First-principles data

Calculations on outward oxygen transport at the (101̄1)-oriented ruthenium surface (1.5 oxygen atoms per square nanometer, reaching the best surface site from the best buried site no deeper than 2.15 Å) with RPBE + harmonic transition-state theory on rescaled rev-vdW-DF2 geometries and vibrations (remark: the same calculation in rev-vdW-DF2 missed its lab check) yield a log10 k (k in s⁻¹) at 200 °C of 13.0, a log10 k (k in s⁻¹) at 300 °C of 13.0 and a log10 k (k in s⁻¹) at 400 °C of 13.1.
With RPBE ΔSCF on r²SCAN+rVV10 geometries, we obtain for an N atom (bonded to H and 2 C, and to Si of the surface) of intact adsorbed pyrrole on bare NiSi(010), in the setting Pnma, whose b is the shortest axis (coverage 0.89 per nm²) (remark: not checked against measurements; the thin slab distorts; the surface is metastable, as it has a lower form) a core-level N 1s binding-energy shift (relative to N bonded to H and 2 C in gaseous pyrrole, after adding the adsorbate-free surface's work function) of -1.00 eV.
Calculations on a single Mn adatom on Pt(100) with PBEsol (remark: the same calculation in r2SCAN+rVV10 missed its lab check on barriers) yield a minimum activation energy for surface diffusion by hopping of 0.970 eV and a surface exchange barrier of 0.734 eV.
With r²SCAN + T-matrix and Boltzmann transport, we obtain for H on the C site in 4H-SiC (4H, C k site, -1 charge state, off-center H, free-carrier scattering neglected, directionally averaged) (remark: this method missed its lab check on dopants that give free carriers; the defect's scattering is probably a little low; rough, as a distortion around the defect is nearly unstable) a defect concentration for a 10% reduction in lattice thermal conductivity at 300 K of 1.3e+18 cm⁻³ and a defect concentration for a 50% reduction in lattice thermal conductivity at 300 K of 2e+19 cm⁻³.
With PBEsol on r²SCAN geometries, we obtain for a knocked-on oxygen atom in InGaZnO₄ (layered, Ga/Zn-ordered structure, axes b < a < c, bonded to 3 In and 1 Zn, 182-atom cell at 0 K, kicked about 3° off [010], 43° from pointing at a bonded neighbour, on a line that passes 0.2 Å from the O atom 3.3 Å ahead, one trajectory after a recoil of 14.3 eV) (remark: not checked against measurements; may be off, as a trajectory didn't conserve energy well; may depend on the k-points and the cell's size) a maximum potential energy along the trajectory relative to the perfect crystal of 9.84 eV.
With HSE06 ΔSCF on r²SCAN+rVV10 geometries, we obtain for a C atom (in CH3O3S; bonded to 3 H and S) of the adsorbed product of the step OH* + MeSO3H → O3SMe* + H2O on hydroxylated cubic bixbyite Y₂O₃(111) (3.1 bridging OH/nm²) (adsorption density 0.52 nm⁻²) (remark: its lab check passed, but had no case like this; the product may have lower forms) a C 1s binding energy (referenced to the vacuum level of the adsorbate-free surface, calibrated to one measured line) of 290.87 eV.
Calculations on an ordered monolayer of the carboxylic acid C13H10O2 (R-COOH → RCOO* + H*, R = biphenyl-4-yl, H* on a surface anion) on bare rutile TiO2(110) (2.61 molecules per nm², 1 per cell) with rev-vdW-DF2 (remark: this kind of calculation missed its lab check; sensitive to the slab's thickness; such changes were mostly too negative) yield a work function shift ΔΦ on coating (vacuum-level step, excluding band bending) of -1.46 eV.
Calculations on the intermediate in the aqueous oxidation of the Si-H bond of SiH2(SiH3)-H (a cluster model of silicon) by H2O2 with F⁻ (3 further explicit waters, etchant at 1 mol/L, its parts already together, multistep oxidation; at this point: adduct) with B3LYP-D4/C-PCM yield a d(Si–H) for the bond to the leaving group of 1.548 angstrom, a new-bond length d(Si–F) of 2.089 angstrom and an angle between the newly formed bond and the leaving-group bond of 179 °.